PBEsol on HSE06 geometries predicts that Fe_In in indium monophosphide (charge -1, spin 2, about D2d symmetry, nucleus: P with 4 In at 2.56 to 2.57 Å, 6.42 Å from the atom with the most spin, mean of 4 alike) (remark: a mean over unlike nuclei or directions; another electronic state than HSE06's; the isotropic part lacks core polarization; in a test radical the isotropic part was over 25% off the all-electron value) has an isotropic ³¹P hyperfine coupling constant of 5.90 MHz and an axial hyperfine parameter b of phosphorus-31 (with A∥ = a + 2b) of 0.88 MHz.